DFT results

The (010) facet of Hf3Zr3SiC2N3 in Cm (10.0 Å film) was studied in DFT (r2SCAN), where its near-Fermi-level density of states (DOS, window half-width ≈ 0.2 eV) equals 0.338 states/eV per atom.
The (0001) facet of Ti3Se4 in P6_3/m (3.6 Å film) was studied in DFT (PBE), where its near-Fermi-level density of states (DOS, window half-width ≈ 0.2 eV) equals 0.871 states/eV per atom.